DFT-PBEsol run on MnSb2Te4 (P-1), Cu_Mn defect (site 2 of 2), 1/4 substitution (remark: not the ground state) finished: cell length a = 4.199 Å, b-axis lattice constant = 7.172 Å, unit-cell parameter c = 14.24 Å, average of the 6 shortest interatomic distances from the doping site = 2.780 Å, relative change in volume per atom = -1.746 %
r²SCAN+rVV10 run on TaW2MoSe8 (P-6m2) finished: cell length a = 3.342 Å, unit-cell parameter c = 26.09 Å